DFT-r2SCAN run on monoclinic Pb₂S₃ in P2₁/c finished: shortest S–neighbor distance in the first coordination shell = 2.607 Å, first-shell S bond distance (max.) = 3.351 Å
DFT-r2SCAN run on orthorhombic Mn₃B₄ in Immm, -0.8% biaxial strain in the (100) plane finished: DOS within ~0.2 eV of E_F = 0.327 states/eV per atom, degree of spin polarisation around E_F = -2.02 %, largest local spin magnetic moment μ_spin = 2.395 μ_B; vs measured: unstrained Mn3B4 (Immm): ordered moment 0.44 μB (powder, for Mn, Mn at 4(g) site, neutron diffraction)
DFT (LDA) run on SiGe in Pmma finished: calculated energy gap = 0.22 eV; vs measured: Si0.5Ge0.5 (alloy, amorphous): optical gap 1.45 eV (film, hydrogenated a-Si,Ge:H, about 50 at.% Ge, glow discharge, Tauc plot)
r2SCAN-L run on trigonal HfZr₃Pb₂As₂ in P3m1, on the lattice of HfZr3Sb2As2 finished: DOS within ~0.2 eV of E_F = 0.824 states/eV per atom
PET-OMat-S (machine-learned potential) run on tetragonal BaPt₂P in I4₁/amd, +3% biaxial strain in the (110) plane finished: atomic volume = 27.3 Å³/atom
DFT-PBEsol run on monoclinic PbCd₃S₄ in Pm finished: formation energy from the elements = -0.52 eV atom⁻¹
PBEsol+D3(BJ)-ATM run on Kr in Im-3m finished: conduction-band effective mass = 0.48 m_0; vs measured: Kr (solid, Fm-3m): electron mass 0.5 m_e (from Wannier series of methyl iodide impurity, impurity absorption spectra)
DFT-PBEsol run on monoclinic Mg₂SnZnO₄ in P2/m, at 8 GPa finished: calculated lowest direct bandgap = 1.148 eV
SevenNet-l3i5 (machine-learned potential) run on Co2PdFe9 in P4/mmm finished: formation energy from the elements = -0.08 eV atom⁻¹
HSE12s run on monoclinic In₄CuO₇ in C2/m, at 16 GPa finished: DOS within ~0.4 eV of E_F = 0.044 states/eV per atom
WC run on Cs2KMoF6 in Fm-3m finished: calculated energy gap = 1.96 eV
vdW-DF2 run on monoclinic W₄S₆TeSe in Pm finished: calculated lowest direct bandgap = 1.142 eV
TM run on trigonal TlRuCrO₆ in P312 finished: DOS within ~0.4 eV of E_F = 0.558 states/eV per atom, degree of spin polarisation around E_F = 45.46 %, largest local spin magnetic moment μ_spin = 2.071 μ_B
DFT-r2SCAN run on cubic Fe₂Al₃Sn in Fd3̄m finished: crystal density = 5.880 g/cm^3, average nearest-neighbour interatomic distance = 2.441 Å, unit cell dimension a = 11.21 Å, average nearest-neighbor distance at the 12-coordinate Sn site = 2.702 Å
DFT-PBEsol run on rhombohedral TaNbRuCo₃ in R3m, +0.8% biaxial strain in the (11-20) plane finished: calculated energy gap = 0.00 eV
DFT-PBEsol run on orthorhombic CsRbHg₄As₂ in Pmm2 finished: calculated energy gap = 0.00 eV